According to PET-MAD-S 1.6 (machine-learned potential), ZrTi2Sn2Se10 (C2/m) (remark: doubtful: it includes the strain energy of another functional's geometry) has a formation energy of -0.97 eV per atom.
According to HSE06, AuAgCs10O4Te2 (#139) (remark: doubtful: it includes the strain energy of another functional's geometry) has a formation energy of -1.02 eV per atom.
At the r2SCAN level, the Rh-Pd-Sn compound Rh2PdSn (#139) shows a formation energy of -0.29 eV per atom.
According to HSE06, sodium lithium copper arsenide (NaLiCuAs) (#40) (remark: doubtful: it includes the strain energy of another functional's geometry) has a formation energy of -0.49 eV per atom.
At the vdW-DF2 level, the Mg-Au-Cu-Sn compound Mg2Au4CuSn (#166) (remark: doubtful: it includes the strain energy of another functional's geometry) shows a formation energy of -0.25 eV per atom.
According to BLYP, Sr6Te3S2Se (#5) (remark: doubtful: it includes the strain energy of another functional's geometry) has a formation energy of -2.00 eV per atom.
At the PET-OMat-S (machine-learned potential) level, the Rh-Pt-Cu compound RhPtCu4 (#123) shows a formation energy of -0.02 eV per atom.
At the PBEsol level, iron cobalt hafnium silicide (FeCoHfSi2) (#119) shows a formation energy of -0.78 eV per atom.
According to MACE-MPA-0 (machine-learned potential), CoPdNi (P3m1) has a formation energy of 0.07 eV per atom.
At the r2SCAN+SOC level, lanthanum indium telluride (La4InTe3) (#139) (remark: doubtful: it includes the strain energy of another functional's geometry) shows a formation energy of -1.56 eV per atom.
At the r2SCAN+D3(BJ) level, lithium tin oxide (Li4SnO4) (#63) (remark: doubtful: it includes the strain energy of another functional's geometry) shows a formation energy of -2.10 eV per atom.
According to PBEsol, the V-Cr-Mo compound V4CrMo4 (#12) has a formation energy of -0.10 eV per atom.